First-principles data

r2SCAN+rVV10 run on fcc Al(111)/trigonal La2O2Se(0001) interface, coincidence cell 3 finished: smallest cross-interface atomic separation = 1.85 Å, interface dipole Δ = 1.81 eV
r2SCAN+rVV10 run on α-SnWO4(010)/trigonal GeO2(10-10) interface finished: smallest cross-interface atomic separation = 2.00 Å
r2SCAN+rVV10 run on orthorhombic BaB2Se6(001)/chalcopyrite MgGeP2(110) interface finished: interfacial work of separation = 0.254 J/m2, smallest cross-interface atomic separation = 2.81 Å, interface dipole Δ = 0.384 eV
r2SCAN+rVV10 run on orthorhombic MoO3(100)/monoclinic Bi2In4S9(001) interface finished: interfacial work of separation = 0.300 J/m2, smallest cross-interface atomic separation = 2.42 Å, interface dipole Δ = 0.410 eV
r2SCAN+rVV10 with HSE06 band edges run on orthorhombic BaZnOS(001) deposited on trigonal CaMg2As2(0001) finished: VBO (BaZnOS relative to CaMg2As2) = -0.343 eV, CBO (BaZnOS relative to CaMg2As2) = 1.19 eV
r2SCAN+rVV10 run on Im-3m Cr(111) on P63/mmc MoS2(0001) (remark: this method failed a lab check: work of separation) finished: interfacial work of separation = 1.38 J/m2
r2SCAN run on AuLi2Sn [F-43m] finished: shear modulus = 29 GPa, tensile modulus = 77 GPa
r2SCAN+rVV10 run on cubic CoSi(100)/cubic TiC(100) interface finished: interfacial work of separation = 3.55 J/m2, smallest cross-interface atomic separation = 1.94 Å, ΔΦ (CoSi relative to TiC) = -0.0309 eV
r2SCAN+rVV10 run on cubic BaNbO3(110)/rhombohedral CaGa2As2(11-20) interface finished: smallest cross-interface atomic separation = 1.99 Å, interface dipole Δ = -0.535 eV
r2SCAN+rVV10 run on cubic KTaO3(110)/tetragonal CuGaSe2(110) interface finished: interfacial work of separation = 0.890 J/m2, smallest cross-interface atomic separation = 1.90 Å, interface dipole Δ = -1.36 eV
r2SCAN+rVV10 with HSE06 band edges run on Hf(0001) on HfO2(210) (polar orthorhombic hafnia structure) finished: electron injection barrier = 1.62 eV; vs measured: Hf on HfO2: Schottky barrier for electrons 2.15 eV (passive film grown on the metal, in electrolyte, internal photoemission)
r2SCAN+rVV10 run on δ-NbN(100)/orthorhombic Mg2SiO4(100) interface finished: smallest cross-interface atomic separation = 2.03 Å, interface dipole Δ = 1.51 eV
r2SCAN+rVV10 run on P63/mmc Ta2AlC(0001) on Pnma BiCuS2(001) finished: smallest cross-interface atomic separation = 2.40 Å, interface dipole Δ = 0.194 eV
r2SCAN+rVV10 run on rock-salt MgO(100)/hexagonal AlN(10-10) interface finished: interfacial work of separation = 1.39 J/m2, smallest cross-interface atomic separation = 1.83 Å, interface dipole Δ = -1.55 eV
r2SCAN+rVV10 run on tetragonal MnIr(101)/rhombohedral MgCN2(01-12) interface finished: smallest cross-interface atomic separation = 2.24 Å, interface dipole Δ = 1.35 eV
r2SCAN+rVV10 run on 2D heterostructure HfS2/ZnPS3 finished: E_bind = 13.9 meV/Å², interlayer spacing = 3.39 Å, interface dipole Δ = 0.0560 eV
r2SCAN+rVV10 run on Ca3I3P [I4_132] finished: density = 3.83 g/cm³, energy above the lowest-energy combination of other phases = -19 meV/atom, cohesive energy = 3.84 eV per atom
r2SCAN+rVV10 with HSE06 band edges run on rock-salt TbN(100) deposited on cubic Ge(100) (remark: 4f levels left out) finished: VBO (TbN relative to Ge) = -1.16 eV, CBO (TbN relative to Ge) = -1.10 eV
r2SCAN+rVV10 run on antifluorite Li2O(111)/cubic HfO2(111) interface finished: interfacial work of separation = 0.387 J/m2, smallest cross-interface atomic separation = 2.33 Å, interface dipole Δ = -0.319 eV
r2SCAN with hybrid band edges run on SiO2/GaN (remark: a learned potential made the glass; this method failed a lab check: barrier for electrons) finished: CBO (SiO2 relative to GaN) = 3.74 eV; vs measured: the interface of GaN with SiO2 (amorphous): conduction band offset 3.6 eV (in size, film)
r2SCAN+rVV10 with HSE06 band edges run on 1T-PtTe2(0001) deposited on monoclinic SrSiO3(11-1), coincidence cell 3 (remark: this method failed a lab check: a barrier's change between two metals on one substrate) finished: electron injection barrier = 2.68 eV, hole injection barrier = 3.78 eV
r2SCAN+rVV10 with HSE06 band edges run on mullite-type Bi2Al4O9(100) deposited on rutile CoF2(100), coincidence cell 2 finished: VBO (Bi2Al4O9 relative to CoF2) = 2.09 eV, CBO (Bi2Al4O9 relative to CoF2) = 0.981 eV
r2SCAN+rVV10 run on Ni(111) coating on MgTiO3(0001) finished: interfacial separation = 2.20 Å
r2SCAN+rVV10 with HSE06 band edges run on trigonal La2O3(0001) deposited on zircon-type HfSiO4(100) finished: VBO (La2O3 relative to HfSiO4) = 1.15 eV, CBO (La2O3 relative to HfSiO4) = -0.861 eV